Calculated properties

compound; symmetry; functional; electron effective mass [electron masses]
Cs4Sn4Br5Cl7; Pm; r2SCAN+D3(BJ); 0.83
Ba4P2FBr; P2/m; mTASK; 0.52
lithium silver aluminum sulfide LiAgAl2S4; I-4; PBEsol; 0.27
CsScSe2; R3m; LDA; 0.66